Simulation summary

[PBEsol] Ba2Au2SnAs [P-6m2, hexagonal]: bulk modulus K = 53 GPa
[HSE12s] A15 V3Ge [Pm-3n], As substituting for Ge, 1 in 8: N(E) within ~0.4 eV of EF = 0.837 states/eV per atom
[r2SCAN] BaMgB2O5 [C2, monoclinic]: lattice parameter along the a axis = 6.407 Å, cell parameter along the b axis = 9.219 Å, lattice constant c = 4.035 Å
[r2SCAN] YbFe2Ge2(100) slab [I4/mmm, tetragonal], 5.8 Å film: electron work function = 4.02 eV
[HSE06] CaIrSn [P-62m, hexagonal] (remark: doubtful: it includes the strain energy of another functional's geometry): E_f = -0.58 eV/atom
[PBEsol+DMFT] MnAu12Ag3 [P4/mmm, tetragonal], In-on-Ag substitution (InAg) (site 1 of 2), 1 in 6: maximum dynamically screened moment of a d shell in the paramagnetic state = 3.831 μ_B, largest instantaneous d-shell moment m_inst = 3.906 μ_B
[PBEsol] Zr2Pd2AlSb [I-42d]: minimum optical phonon frequency ω_min at the Γ point (imaginary modes negative) = 108.6 cm^-1
[HSE06] CoGa2(100) slab [I4/mmm, tetragonal], 5.9 Å film (remark: doubtful: it includes the strain energy of another functional's geometry): surface energy σ = 1.37 J/m²
[LDA] Ge6S3Se2Te [Cm], neutral Se-on-Ge antisite (next to 4 S, 1 Se and 1 Te), 36-atom cell, from the pure elements (remark: doubtful: it includes the strain energy of another functional's geometry): E_form = 1.37 eV
[MS0] Cs2NaMnH6(11-20) slab [P-3m1, trigonal], 6.2 Å film: electron affinity = 1.13 eV
[PET-OMat-S (machine-learned potential)] Hf3Zr3CoIn2 [P-62m, hexagonal]: c44 = 57.35 GPa, maximum zone-centre vibrational frequency of the computational cell = 211.5 cm^-1, mixing enthalpy with respect to P-62m Zr6CoIn2 and P-62m Hf6CoIn2 = 18.28 meV/atom, Poisson's ratio (Voigt–Reuss–Hill average) = 0.289, isotropic aggregate VP = 4.145 km/s, polycrystalline transverse sound velocity = 2.256 km/s
[PBEsol] ordered BaAgAs0.5Sb0.5 [P-6m2, hexagonal], Si-on-As substitution (SiAs), 1 in 4: energy of substitution = 1.43 eV